Task: estimate the r2SCAN result for a substitutional gold impurity at the Σ5 (310)[001] symmetric tilt grain boundary in face-centered cubic copper (one gold atom for every 0.20 nm² of grain boundary, elongated normal to it at 0 K with transverse dimensions constrained, 40-site bicrystal of least width 3.6 Å, boundaries separated by 12 Å, strain based on the clean bicrystal's length, positive values tensile).
Answer: normal stress (at 18% strain) 16.9 GPa and normal stress (at 18.75% strain) 17.0 GPa